Computed values

Si₂H₆ adsorbed on Ir(111) already carrying 7.8 F adatoms per square nanometre, surface cell area 1.03 nm²
functional: RPBE//rev-vdW-DF2
remark: the same calculation in rev-vdW-DF2 missed its lab check on clean surfaces; an adsorbed state may be short-lived; only a state on top of the layer, and a chemisorbed one may have been missed; it may split as it lands
E_ads (negative if bound): 0.11 eV